Simulation summary

r2SCAN with HSE06 band edges predicts that a calcium antisite on the aluminum site (CaAl) in Ca3Al2P4 (C2/c) (remark: further charges may be stable) has a ZPL position for electron capture by a center of charge 0 of 1.77 eV, a lattice reorganization energy λ (e⁻ capture, initial q = 0) of 0.53 eV, an avg. phonon energy (e⁻ capture at q = 0) of 30 meV, a lower limit of the Huang-Rhys parameter for electron capture at q = 0 of 17.6, a classical activation energy for non-radiative electron capture by a centre of charge 0 of 0.72 eV and a vertical emission energy for radiative electron capture by the 0 state of 1.24 eV.

r2SCAN+rVV10 with HSE06 band edges predicts that Mg on In's site in LiMg2InSe4 (Pmn21) (remark: further charges may be stable) has a ZPL position for electron capture by a center of charge 0 of 2.28 eV, a lattice reorganization energy λ (e⁻ capture, initial q = 0) of 0.71 eV, an avg. phonon energy (e⁻ capture at q = 0) of 28 meV, a lower limit of the Huang-Rhys parameter for electron capture at q = 0 of 25.3, a classical activation energy for non-radiative electron capture by a centre of charge 0 of 0.87 eV and a vertical emission energy for radiative electron capture by the 0 state of 1.57 eV.